Computed values

| formula | space group | case | method | remark | total reaction energy per atom removed [eV] |
|---|---|---|---|---|---|
| bulk NiF2 | P42/mnm | etch reaction NiF2(s) + 2 HCOOH(g) → Ni(HCOO)2(g) + 2 HF(g) | r²SCAN+rVV10 | another spin state is close in energy | 2.73 |